- SrY2Sn9 (P4/mmm): rev-vdW-DF2 density of electronic states g(E) within roughly 0.4 eV on either side of the Fermi level 0.490 states/eV per atom
- HfRuPdGa (I-4m2), neutral H at an interstitial site, 32-site supercell: N12 density of electronic states g(E) within roughly 0.4 eV on either side of the Fermi level 0.350 states/eV per atom